Calculated properties

zinc blende BP in F-43m, #216, N_i, in the q = +1 charge state
functional: PBEsol (partly with r²SCAN force constants) + T-matrix
remark: not checked against measurements; from a small supercell, whose images affect the defect strongly
lowest resonance frequency in phonon scattering from the phase shifts, including broad resonances: 5.4 THz

4H-SiC in P63mc, Al on C's site, 4H polytype, hexagonal (h) C site, charge +4, 1 unpaired electron, Al relaxed off the site, like an interstitial beside a vacancy
functional: PBEsol (partly with r²SCAN force constants) + T-matrix
remark: not checked against measurements; the defect's scattering is probably a little low; a charged defect's resonance can depend on the cell's size; leaves out scattering by the defect's spin or reorientation; rough, as its electronic state depends on the k-points; sensitive to a small gap between the defect's levels
lowest resonance frequency in phonon scattering from the phase shifts, including broad resonances: 4.6 THz

β-Ga2O3 in C2/m, #12, Pb_Ga, defect with net charge +1 on a six-coordinate (octahedral) Ga site
functional: HSE06 (partly with r²SCAN force constants) + T-matrix
remark: not checked against measurements; the defect's scattering is probably a little low; a charged defect's resonance can depend on the cell's size
lowest resonance frequency in phonon scattering from the phase shifts, including broad resonances: 2.3 THz

cubic diamond (C), S_C, +1 charge state with 1 unpaired e⁻
functional: PBEsol (partly with r²SCAN force constants) + T-matrix
remark: not checked against measurements; leaves out scattering by the defect's spin or reorientation; from a small supercell, whose images affect the defect strongly; the force constants are rough
lowest resonance frequency in phonon scattering from the phase shifts, including broad resonances: 9.8 THz

wurtzite BeO, N_O, in the q = -1 charge state
functional: PBEsol (partly with r²SCAN force constants) + T-matrix
remark: not checked against measurements; the defect's scattering is probably a little low; a charged defect's resonance can depend on the cell's size; the change in the bonds probably reaches beyond the atoms calculated
lowest resonance frequency in phonon scattering from the phase shifts, including broad resonances: 18 THz

GaAs, Pt_Ga, in the q = +1 charge state
functional: PBEsol (partly with r²SCAN force constants) + T-matrix
remark: not checked against measurements; the defect's scattering is probably a little low; a charged defect's resonance can depend on the cell's size; rough, as its electronic state depends on the k-points; the force constants are rough; sensitive to a small gap between the defect's levels
lowest resonance frequency in phonon scattering from the phase shifts, including broad resonances: 1.2 THz

cubic In2O3, indium vacancies, C2 site of the In sublattice, net charge -3
functional: HSE06 (partly with r²SCAN force constants) + T-matrix
remark: not checked against measurements; the defect's scattering is probably a little low; a charged defect's resonance can depend on the cell's size; the change in the bonds probably reaches beyond the atoms calculated; a lower structure may have been missed; this charge state may not be the stable one
lowest resonance frequency in phonon scattering from the phase shifts, including broad resonances: 4.0 THz

AlSb, La_Al, charge state 0, optimized geometry with off-center La, similar to an interstitial-vacancy complex
functional: r²SCAN + T-matrix
remark: not checked against measurements; rough, as an atom is too loosely held to be harmonic
lowest resonance frequency in phonon scattering from the phase shifts, including broad resonances: 0.87 THz